Within PBEsol, the (001) surface of Ni2AuSn (Cmcm) (6.4 Å film) is found to have a density of states within about 0.2 eV of the Fermi level of 0.662 states/eV per atom.